Calculated properties

Calculations on Cl on O's site in amorphous In-Zn oxide (In:Zn = 1:3) (at an O site originally bonded to In at 2.08 Å, In at 2.11 Å, Zn at 2.15 Å, In at 2.35 Å) with HSE06 (remark: a learned potential made the glass; not checked against measurements; one site in one model; includes a lasting rearrangement of the glass) yield a reaction energy for filling the oxygen vacancy with ½Cl2 (charge state 0 → +1, Fermi level at the CBM, negative if favorable) of -1.26 eV and a reaction energy for filling the oxygen vacancy with ½Cl2 (charge state +2 → +1, Fermi level at the CBM, negative if favorable) of -0.76 eV.
With HISS, we obtain for fluorine substituting for oxygen in amorphous gallium zinc oxide with Ga:Zn = 1:1 (4-fold O site, pre-defect distances 1.85/1.89 Å to Ga and 2.12/2.25 Å to Zn) (remark: a learned potential made the glass; not checked against measurements; one site in one model) a reaction energy for filling the oxygen vacancy with ½F2 (charge state 0 → +1, Fermi level at the CBM, negative if favorable) of -3.98 eV and a reaction energy for filling the oxygen vacancy with ½F2 (charge state +2 → +1, Fermi level at the CBM, negative if favorable) of -5.74 eV.
Calculations on F on O's site in amorphous Ga-Zn oxide (Ga:Zn = 1:2) (mean over sites) with HSE06 (relaxed in HSE06) (remark: a learned potential made the glass; not checked against measurements) yield a reaction energy for filling the oxygen vacancy with ½F2 (charge state 0 → +1, Fermi level at the CBM, negative if favorable) of -4.06 eV and a reaction energy for filling the oxygen vacancy with ½F2 (charge state +2 → +1, Fermi level at the CBM, negative if favorable) of -5.06 eV.
Calculations on fluorine substituting for oxygen in amorphous indium zinc oxide with In:Zn = 1:5 (on a fourfold-coordinated O site with Zn neighbors at 1.93, 1.99, 2.04 and 2.07 Å in the defect-free host) with HSE06 (remark: a learned potential made the glass; not checked against measurements; one site in one model) yield a reaction energy for filling the oxygen vacancy with ½F2 (charge state 0 → +1, Fermi level at the CBM, negative if favorable) of -5.47 eV and a reaction energy for filling the oxygen vacancy with ½F2 (charge state +2 → +1, Fermi level at the CBM, negative if favorable) of -4.59 eV.